We ran DFT-LDA on polar orthorhombic (Pca21) HfO2 with uncompensated vacancies on 1.56% of the O sites (clamped to the polar phase's (001) plane at -2% biaxial strain, in its own lowest orientation, Hf32O63 cell) (remark: not checked against measurements) and found that its relative energy with respect to the ferroelectric Pca2_1 film is -22.6 meV per formula unit.
When antipolar orthorhombic (Pbca) ZrO2 with Ge on 6.25% of the cation sites (clamped to the polar phase's (111) plane at +2% biaxial strain, in its own lowest orientation, one quasi-random Zr30Ge2O64 cell) is calculated with r²SCAN+rVV10 (remark: not checked against measurements; the polar phase is strongly distorted), the relative energy with respect to the ferroelectric Pca2_1 film is 42.2 meV per formula unit.
When HfO2 with the monoclinic P21/c crystal structure (clamped to the polar phase's (011) plane at +1% biaxial strain, in its own lowest orientation) is calculated with r²SCAN (remark: not checked against measurements), the relative energy with respect to the ferroelectric Pca2_1 film is 61.5 meV per formula unit.
We ran DFT-LDA on Pca2₁ Hf0.5Zr0.5O2 with 6.25% Ge on the cation sites (clamped to the polar phase's (111) plane at +2% biaxial strain, in its own lowest orientation, one quasi-random Hf15Zr15Ge2O64 cell) (remark: not checked against measurements) and found that its relative energy with respect to the ferroelectric Pca2_1 film is 0.0 meV per formula unit.
When monoclinic (P21/c) Hf0.5Zr0.5O2 with Ca on 3.12% of the cation sites and compensating vacancies on 1.56% of the O sites (clamped to the polar phase's (111) plane at +1% biaxial strain, in its own lowest orientation, one quasi-random Zr16Hf15CaO63 cell) is calculated with DFT-LDA (remark: not checked against measurements), the relative energy with respect to the ferroelectric Pca2_1 film is 27.1 meV per formula unit.
When the tetragonal (P42/nmc) phase of ZrO2 doped with Sr on 3.12% of cation sites, with 1.56% of the O sites vacant for charge compensation (clamped to the polar phase's (111) plane at -2% biaxial strain, in its own lowest orientation, one quasi-random Zr31SrO63 cell) is calculated with DFT-LDA (remark: the same calculation in r2SCAN+rVV10 missed its lab check), the relative energy with respect to the ferroelectric Pca2_1 film is -21.7 meV per formula unit.
We ran HSE06 on r²SCAN+rVV10 geometries on monoclinic (P21/c) HfO2 with Sr on 3.12% of the cation sites and compensating vacancies on 1.56% of the O sites (clamped to the polar phase's (111) plane at +2% biaxial strain, in its own lowest orientation, one quasi-random Hf31SrO63 cell) (remark: not checked against measurements) and found that its relative energy with respect to the ferroelectric Pca2_1 film is 3.6 meV per formula unit.
We ran r²SCAN+rVV10 on tetragonal (P42/nmc) ZrO2 with Gd on 6.25% of the cation sites and compensating vacancies on 1.56% of the O sites (clamped to the polar phase's (111) plane at 0% biaxial strain, in its own lowest orientation, one quasi-random Zr30Gd2O63 cell) (remark: this method missed its lab check) and found that its relative energy with respect to the ferroelectric Pca2_1 film is -0.4 meV per formula unit.